rev-vdW-DF2 gives the (100) surface plane of magnesium hafnium oxide Mg₂HfO₄ in C2/m (10.6 Å film) a calculated band-gap energy of 3.97 eV.

HSE06 gives RbKMn2Cl6 in Cmmm a calculated band-gap energy of 3.76 eV.

r2SCAN gives a (001) film of germanium dioxide (about 10 Å thick) a calculated band-gap energy of 2.63 eV.

vdW-DF-cx predicts that a (100)-oriented ordered Mg₀.₂Cd₀.₈O surface in I-4 (3.9 Å film) has a calculated band-gap energy of 0.83 eV.

PBEsol+DMFT gives the chromium gold gallium carbide Cr₄AuGaC₂ in P-6m2 a calculated band-gap energy of 0.00 eV.

HSE06 gives the Li-Zr-Cu-Au compound LiZrCu₂Au₂ in Imm2 a calculated band-gap energy of 0.00 eV.

vdW-DF-cx gives the magnesium phosphide MgP₂ in Pna2₁ a calculated band-gap energy of 1.30 eV.

optPBE-vdW gives the niobium palladium sulfide Nb₂PdS₄ in P-1 a calculated band-gap energy of 0.00 eV.

HSE06 gives the (10-11) surface of PtAg in R-3m (9.6 Å film) a calculated band-gap energy of 0.00 eV.

r2SCAN predicts that the (100) surface plane of Ag-In-Sn compound Ag₂In₂Sn in P4/mbm (12.3 Å film) has a calculated band-gap energy of 0.00 eV.

HSE06 predicts that ordered Sr₂SnSb₁.₅P₀.₅ in Cm has a calculated band-gap energy of 0.30 eV.

optB88-vdW gives the (110) surface of TiRuRhAl in F-43m (6.4 Å film) a calculated band-gap energy of 0.00 eV.